DFT results

r²SCAN+U run on monoclinic MgScO₂Cl (P2/m) finished: net moment = 0.00 μB per atom
DFT-r2SCAN run on orthorhombic Ti₂NbBi (Ama2) finished: net moment = 0.42 μB per atom